{"compound": "rutile GeO2", "system": "biaxial ε∥ = +1.5%, (001) plane", "method": "optB86b-vdW", "strain energy [meV/atom]": 4.194, "mean in-plane stress (negative in compression) [GPa]": 4.895}